Q: What does r2SCAN meta-GGA give for Sr2LaNbN4 in Pmn21 (at 600 K)?
A: The lattice thermal conductivity along the a axis is 3.6 W/m-K, the b-axis lattice thermal conductivity is 2.5 W/m-K and the lattice thermal conductivity along the c axis is 4.5 W/m-K.

Q: What does r2SCAN meta-GGA give for monoclinic NiPdSi₂ in P2₁/m, #11 (at 600 K) (remark: metallic, and in good metals electrons carry most of the heat; by r2SCAN, their part is 47 W/(m K) at 300 K; the lattice part leaves out scattering by electrons, so may be too high)?
A: The lattice thermal conductivity along the a axis is 3.0 W/m-K, the b-axis lattice thermal conductivity is 2.7 W/m-K and the lattice thermal conductivity along the c axis is 3.1 W/m-K.

Task: estimate the r2SCAN meta-GGA result for monoclinic AuBi₂GdO₆ in P2/m, #10 (at 600 K).
Answer: lattice thermal conductivity along the a axis 2.5 W/m-K, b-axis lattice thermal conductivity 3.0 W/m-K and lattice thermal conductivity along the c axis 3.0 W/m-K

Task: estimate the r2SCAN meta-GGA result for Pr2TiO5 in Pnma (at 300 K).
Answer: lattice thermal conductivity 4.7 W/m-K, lattice thermal conductivity without isotope scattering 4.7 W/m-K, polycrystalline lattice thermal conductivity (100 nm grain size) 3.1 W/m-K, lattice heat diffusivity 2.2 mm²/s, constant-volume heat capacity 2.16 MJ/(m³ K) and heat-capacity-weighted phonon–phonon linewidth in per cent of frequency 2.8

Q: What does r2SCAN meta-GGA give for Ba3P6O6N8 in P-3 (at 300 K)?
A: The lattice thermal conductivity along the a axis is 4.8 W/m-K, the b-axis lattice thermal conductivity is 4.8 W/m-K and the lattice thermal conductivity along the c axis is 3.0 W/m-K.

Q: What does r2SCAN meta-GGA give for orthorhombic CsCuO₂ in Cmcm, #63 (at 300 K)?
A: The lattice thermal conductivity is 4.7 W/m-K, the lattice thermal conductivity without isotope scattering is 4.8 W/m-K, the polycrystalline lattice thermal conductivity (100 nm grain size) is 4.2 W/m-K, the lattice heat diffusivity is 3.1 mm²/s, the constant-volume heat capacity is 1.52 MJ/(m³ K) and the heat-capacity-weighted phonon–phonon linewidth in per cent of frequency is 4.0.

Q: What does r²SCAN+U give for Sr2FeAlO6 in P4/mmm (at 300 K) (remark: metallic, and in good metals electrons carry most of the heat; the lattice part leaves out scattering by electrons, so may be too high)?
A: The lattice thermal conductivity along the a axis is 7.8 W/m-K, the b-axis lattice thermal conductivity is 7.8 W/m-K and the lattice thermal conductivity along the c axis is 6.2 W/m-K.

Task: estimate the r2SCAN meta-GGA result for monoclinic praseodymium pentaphosphide in P2₁/m, #11 (at 600 K).
Answer: lattice thermal conductivity 3.0 W/m-K, lattice thermal conductivity without isotope scattering 3.0 W/m-K, polycrystalline lattice thermal conductivity (100 nm grain size) 2.1 W/m-K, lattice heat diffusivity 1.6 mm²/s, constant-volume heat capacity 1.81 MJ/(m³ K) and heat-capacity-weighted phonon–phonon linewidth in per cent of frequency 2.4

Q: What does r²SCAN+U give for AlVAsO6 in P42nm (at 600 K)?
A: The lattice thermal conductivity along the a axis is 9.6 W/m-K, the b-axis lattice thermal conductivity is 9.6 W/m-K and the lattice thermal conductivity along the c axis is 11 W/m-K.

Q: What does r²SCAN+U+rVV10 give for monoclinic Br₆CrRh in C2, #5 (at 300 K)?
A: The lattice thermal conductivity along the a axis is 5.9 W/m-K, the b-axis lattice thermal conductivity is 5.7 W/m-K and the lattice thermal conductivity along the c axis is 1.4 W/m-K.

Q: What does r2SCAN meta-GGA give for monoclinic calcium monoaluminate in P2₁/c, #14 (at 300 K)?
A: The lattice thermal conductivity is 2.6 W/m-K, the lattice thermal conductivity without isotope scattering is 2.6 W/m-K, the polycrystalline lattice thermal conductivity (100 nm grain size) is 2.3 W/m-K, the lattice heat diffusivity is 1.1 mm²/s, the constant-volume heat capacity is 2.28 MJ/(m³ K) and the heat-capacity-weighted phonon–phonon linewidth in per cent of frequency is 2.1.

Task: estimate the r²SCAN+U result for trigonal NbO₆SnTi in P3̄1c, #163 (at 300 K) (remark: metallic, and in good metals electrons carry most of the heat; the lattice part leaves out scattering by electrons, so may be too high).
Answer: lattice thermal conductivity along the a axis 5.8 W/m-K, b-axis lattice thermal conductivity 5.8 W/m-K and lattice thermal conductivity along the c axis 4.0 W/m-K

Q: What does r2SCAN meta-GGA give for tetragonal FePtSb₂Ti₂ in I4̄2d, #122 (at 300 K)?
A: The lattice thermal conductivity along the a axis is 10 W/m-K, the b-axis lattice thermal conductivity is 10 W/m-K and the lattice thermal conductivity along the c axis is 9.7 W/m-K.

Q: What does r2SCAN meta-GGA give for trigonal indium tellurate in P321, #150 (at 600 K)?
A: The lattice thermal conductivity along the a axis is 4.0 W/m-K, the b-axis lattice thermal conductivity is 4.0 W/m-K and the lattice thermal conductivity along the c axis is 4.3 W/m-K.

Task: estimate the r²SCAN+U result for rhombohedral Co₅O₈Rh in R3̄m, #166 (at 300 K).
Answer: lattice thermal conductivity along the a axis 56 W/m-K, b-axis lattice thermal conductivity 56 W/m-K and lattice thermal conductivity along the c axis 68 W/m-K

Q: What does r2SCAN meta-GGA give for Zn2SeS in R3m (at 300 K)?
A: The lattice thermal conductivity is 18 W/m-K, the lattice thermal conductivity without isotope scattering is 19 W/m-K, the polycrystalline lattice thermal conductivity (100 nm grain size) is 6.9 W/m-K, the lattice heat diffusivity is 9.7 mm²/s, the constant-volume heat capacity is 1.82 MJ/(m³ K) and the heat-capacity-weighted phonon–phonon linewidth in per cent of frequency is 1.5.

Q: What does r²SCAN+U give for olivine MgNiO₄Si (at 300 K)?
A: The lattice thermal conductivity is 10 W/m-K, the lattice thermal conductivity without isotope scattering is 11 W/m-K, the polycrystalline lattice thermal conductivity (100 nm grain size) is 6.8 W/m-K, the lattice heat diffusivity is 3.7 mm²/s, the constant-volume heat capacity is 2.78 MJ/(m³ K) and the heat-capacity-weighted phonon–phonon linewidth in per cent of frequency is 1.3.

Q: What does r²SCAN+U give for monoclinic BaFe₂O₁₂Se₄ in P2/c, #13 (at 600 K)?
A: The lattice thermal conductivity is 0.96 W/m-K, the lattice thermal conductivity without isotope scattering is 0.96 W/m-K, the polycrystalline lattice thermal conductivity (100 nm grain size) is 0.92 W/m-K, the lattice heat diffusivity is 0.37 mm²/s, the constant-volume heat capacity is 2.57 MJ/(m³ K) and the heat-capacity-weighted phonon–phonon linewidth in per cent of frequency is 7.5.

Q: What does r2SCAN meta-GGA give for rhombohedral Ba₄Ir₃O₁₂Ta in R3̄m, #166 (at 300 K)?
A: The lattice thermal conductivity is 4.6 W/m-K, the lattice thermal conductivity without isotope scattering is 4.6 W/m-K, the polycrystalline lattice thermal conductivity (100 nm grain size) is 3.5 W/m-K, the lattice heat diffusivity is 1.9 mm²/s, the constant-volume heat capacity is 2.41 MJ/(m³ K) and the heat-capacity-weighted phonon–phonon linewidth in per cent of frequency is 1.4.

Task: estimate the r²SCAN+U result for monoclinic CrO₅SrV in C2/c, #15 (at 600 K).
Answer: lattice thermal conductivity 2.4 W/m-K, lattice thermal conductivity without isotope scattering 2.4 W/m-K, polycrystalline lattice thermal conductivity (100 nm grain size) 2.2 W/m-K, lattice heat diffusivity 0.82 mm²/s, constant-volume heat capacity 2.95 MJ/(m³ K) and heat-capacity-weighted phonon–phonon linewidth in per cent of frequency 4.6

Task: estimate the r2SCAN meta-GGA result for monoclinic AlBaBiO₄ in P2₁/m, #11 (at 300 K).
Answer: lattice thermal conductivity along the a axis 0.93 W/m-K, b-axis lattice thermal conductivity 1.5 W/m-K and lattice thermal conductivity along the c axis 1.1 W/m-K

Task: estimate the r²SCAN+rVV10 result for trigonal ordered W₀.₅Mo₀.₅Te₀.₅Se₀.₅S in P3m1, #156 (at 300 K) (remark: metallic, and in good metals electrons carry most of the heat; the lattice part leaves out scattering by electrons, so may be too high).
Answer: lattice thermal conductivity 43 W/m-K, lattice thermal conductivity without isotope scattering 49 W/m-K, polycrystalline lattice thermal conductivity (100 nm grain size) 17 W/m-K, lattice heat diffusivity 23 mm²/s, constant-volume heat capacity 1.82 MJ/(m³ K) and heat-capacity-weighted phonon–phonon linewidth in per cent of frequency 0.26

Q: What does r2SCAN meta-GGA give for GdY3O6 in C2 (at 600 K)?
A: The lattice thermal conductivity is 4.9 W/m-K, the lattice thermal conductivity without isotope scattering is 4.9 W/m-K, the polycrystalline lattice thermal conductivity (100 nm grain size) is 3.2 W/m-K, the lattice heat diffusivity is 1.9 mm²/s, the constant-volume heat capacity is 2.59 MJ/(m³ K) and the heat-capacity-weighted phonon–phonon linewidth in per cent of frequency is 3.1.

Q: What does r²SCAN+U give for tetragonal K₂NiO₂ in I4/mmm, #139 (at 300 K)?
A: The lattice thermal conductivity is 3.8 W/m-K, the lattice thermal conductivity without isotope scattering is 3.8 W/m-K, the polycrystalline lattice thermal conductivity (100 nm grain size) is 3.0 W/m-K, the lattice heat diffusivity is 2.1 mm²/s, the constant-volume heat capacity is 1.84 MJ/(m³ K) and the heat-capacity-weighted phonon–phonon linewidth in per cent of frequency is 3.9.